DFT results

* baddeleyite-type HfO2, silicon–silicon complex (Si_Hf–Si_Hf), most stable geometry for each charge state: HSE06 (remark: not checked against measurements) change in defect formation energy at -1.5% volumetric strain under hydrostatic deformation, charge state -2, Fermi level at the VBM 113 meV, change in defect formation energy at +1.5% volumetric strain under hydrostatic deformation, charge state -2, Fermi level at the VBM -86 meV, change in defect formation energy at +2% biaxial strain in the (001) plane for charge state -2, with the Fermi level at the VBM -112 meV, ΔE_f (q = -2, E_F = E_VBM) at -1% strain under uniaxial stress along [100] 100 meV, ΔE_f (q = -2, E_F = E_VBM) at +1% strain under uniaxial stress along [100] -114 meV
* α-Al2O3, calcium–magnesium complex (Ca_Al–Mg_Al), most stable geometry for each charge state: HSE06 (remark: not checked against measurements) hydrostatic strain-induced shift in formation energy for charge state q = 0 at ΔV/V = -1.5% 438 meV, hydrostatic strain-induced shift in formation energy for charge state q = 0 at ΔV/V = +1.5% -440 meV, ΔE_form (-2% biaxial strain, (001) plane, q = 0) 941 meV, ΔE_form (+2% biaxial strain, (001) plane, q = 0) -985 meV, E_form(ε = -1%) − E_form(ε = 0), uniaxial σ ∥ [100], q = 0, lowest-energy orientation 118 meV, E_form(ε = +1%) − E_form(ε = 0), uniaxial σ ∥ [100], q = 0, lowest-energy orientation -230 meV